First-principles data

- AlBNAs (P-6m2), +0.5% isotropic strain within the (0001) plane: PBE+D3(BJ) ε_zz (z normal to the (0001) plane) -0.148 %
- MgZnGaAl3O8 (R3m), -0.8% isotropic strain within the (0001) plane: PBEsol ε_zz (z normal to the (0001) plane) 0.453 %
- PbZnSiS4 (R3m), -1% isotropic strain within the (0001) plane: PBE+D3(BJ) ε_zz (z normal to the (0001) plane) 0.400 %
- W5MoN6 (P-6m2), +1% isotropic strain within the (0001) plane: PBE ε_zz (z normal to the (0001) plane) -0.675 %
- MgCdSTe (P3m1), +2% isotropic strain within the (0001) plane: PBE ε_zz (z normal to the (0001) plane) -1.611 %
- ScIn3B3 (R3m), +4.5% biaxial strain in the (0001) plane: PBEsol ε_zz (z normal to the (0001) plane) -3.765 %
- WMoN2 (P3m1), +1% isotropic strain within the (0001) plane: LDA ε_zz (z normal to the (0001) plane) -0.571 %
- Cu2GaAlO4 (P-3m1), -3% isotropic strain within the (0001) plane: PBEsol ε_zz (z normal to the (0001) plane) 1.132 %
- Y2Sc5N7 (R-3m), -2.25% isotropic strain within the (0001) plane: r2SCAN ε_zz (z normal to the (0001) plane) 0.994 %
- Ru4GeSi3 (R3), +1% biaxial strain in the (0001) plane: PBEsol ε_zz (z normal to the (0001) plane) -0.654 %
- HfZrSe3Te (P3m1), +0.5% isotropic strain within the (0001) plane: r²SCAN+D3(BJ) ε_zz (z normal to the (0001) plane) -0.252 %
- Ti2Cr2AlN3 (P63mc), -4.5% isotropic strain within the (0001) plane: PBE ε_zz (z normal to the (0001) plane) 2.972 %
- TaNbN2 (P-6m2), +1.5% biaxial strain in the (0001) plane: PBEsol ε_zz (z normal to the (0001) plane) -0.810 %
- Sc2In2GaN5 (R3m), -1% biaxial strain in the (0001) plane: PBEsol ε_zz (z normal to the (0001) plane) 0.511 %
- CoNiSi4 (R-3m), -2% isotropic strain within the (0001) plane: r2SCAN ε_zz (z normal to the (0001) plane) 1.239 %
- MoCoNiSi3 (R3m), -0.8% isotropic strain within the (0001) plane: PBEsol ε_zz (z normal to the (0001) plane) 0.727 %
- InGa3Se3S (P3m1), -1.6% biaxial strain in the (0001) plane: PBE+D3(BJ) ε_zz (z normal to the (0001) plane) 1.048 %
- Sc4AlN5 (R-3m), -1.2% isotropic strain within the (0001) plane: PBE ε_zz (z normal to the (0001) plane) 0.470 %
- Al2O3 (R3m), +0.75% biaxial strain in the (0001) plane: r2SCAN ε_zz (z normal to the (0001) plane) -0.368 %
- Mn2ZrTiO6 (R3), -1.5% isotropic strain within the (0001) plane: LDA ε_zz (z normal to the (0001) plane) 1.581 %
- AlBAsSb (R3m), +1.5% isotropic strain within the (0001) plane: r2SCAN ε_zz (z normal to the (0001) plane) -0.652 %
- WMoSe4 (P-6m2), -1.6% isotropic strain within the (0001) plane: PBE+D3(BJ) ε_zz (z normal to the (0001) plane) 0.662 %
- Sn2GeSi4 (R3m), +0.5% isotropic strain within the (0001) plane: PBE ε_zz (z normal to the (0001) plane) -0.201 %
- ScGe2SbTe5 (P3m1), +1% isotropic strain within the (0001) plane: rev-vdW-DF2 ε_zz (z normal to the (0001) plane) -0.808 %